Simulation summary

With PBEsol on HSE06 geometries, we obtain for a Ga-on-Al substitution paired with the Al vacancy in alpha-Al$_2$O$_3$ (charge -1, spin 1, about C1 symmetry, nucleus: Al with 6 O at 1.89 to 1.94 Å, part of the defect, 3.74 Å from the atom with the most spin) a quadrupole coupling eQVzz/h of ²⁷Al of 3.75 MHz and a net spin on the atom (in its Voronoi cell) of 0.000 electrons.
Calculations on a Ca-on-Al substitution paired with a Zn-on-Al substitution in AlN (aluminum nitride) (charge 0, spin 1, about C1 symmetry, nucleus: Al with 4 N at 1.86 to 1.90 Å, 1.9 Å from the atom with the most spin, the higher in isotropic coupling's size of 2 such) with HSE06 hybrid DFT yield a quadrupole coupling eQVzz/h of ²⁷Al of 6.10 MHz, a field-gradient asymmetry η of 0.71, a net spin on the atom (in its Voronoi cell) of -0.004 electrons, a net s spin on the atom (in its PAW sphere) of -0.003 electrons, a net p spin on the atom (in its PAW sphere) of -0.006 electrons and a net d spin on the atom (in its PAW sphere) of 0.003 electrons.